InNi2Al (space group P4/mmm) was studied in SevenNet-l3i5 (machine-learned potential), where its bulk modulus equals 129 GPa.

Ta3TiMn8In4 (space group Pm-3m) was studied in PBEsol, where its volume equals 14.3 Å³ per atom.

Sr3Ga2Se6 (space group I4/mmm) was studied in r2SCAN, where its density equals 4.783 g/cm³, its mean distance to the nearest neighbour equals 2.647 Å, its lattice constant a equals 4.901 Å, its lattice constant c equals 25.33 Å and its mean distance from the Se site to its first shell of neighbours equals 2.520 Å.

Within HSE06, NbMo2S4 (space group C2/m) (remark: doubtful: it includes the strain energy of another functional's geometry) is found to have an energy of formation of -0.85 eV per atom.

Within PBEsol, Co2NiAl (space group Fm-3m) is found to have a net moment of 0.59 μB per atom.

Within r2SCAN, SrCaMg4Al4N8 (space group P1) (+2.25% biaxial strain in the (001) plane, other dimensions held) is found to have a calculated band gap of 2.73 eV.

GaAlPAs (space group P3m1) (+3% biaxial strain in the (0001) plane) was studied in PBEsol+D3(BJ), where its mean electron mass equals 0.10 electron masses.

Within PBEsol, Y3FeAl5 (space group P-62m) (remark: not the ground state) is found to have a Young's modulus (Hill average) of 138.7 GPa, an elastic constant C11 of 140.2 GPa, an elastic constant C12 of 41.16 GPa, an elastic constant C13 of 63.08 GPa, an elastic constant C33 of 142.6 GPa and an elastic constant C44 of 81.60 GPa.

Cu2HgSiSe2Te2 (space group Aem2) was studied in HSE06 (remark: doubtful: it includes the strain energy of another functional's geometry), where its energy relative to the Fmm2 order equals 21.21 meV/atom.

RuAl5 (space group P-3m1) was studied in PBEsol, where its density of states within about 0.2 eV of the Fermi level equals 0.449 states/eV per atom, its shear modulus (Hill average) equals 55.94 GPa, its Young's modulus (Hill average) equals 142.4 GPa, its elastic constant C11 equals 190.9 GPa, its elastic constant C12 equals 53.41 GPa and its elastic constant C13 equals 65.74 GPa.

Within PBEsol, FePdS2 (space group P-6m2) ([0001] axis strained uniaxially by -3%) (remark: doubtful) is found to have a density of states within about 0.2 eV of the Fermi level of 0.818 states/eV per atom, a mean Fermi velocity of 2.957 10⁵ m/s, a largest spin moment on one atom of 0.003 μB, an energy relative to the unstrained cell of 14.95 meV/atom, a uniaxial stress, positive in tension of -11.34 GPa and a spin polarisation near the Fermi level of -24.81 %.

Within PBEsol, D022 VPt3 is found to have a density of states within about 0.2 eV of the Fermi level of 0.926 states/eV per atom, a mean Fermi velocity of 3.092 10⁵ m/s, a spin polarisation near the Fermi level of 26.90 % and a largest spin moment on one atom of 0.506 μB. Experimentally, VPt3 (phase not stated) has an ordered moment of 1 μB (for V, 1.7 K, atomically ordered).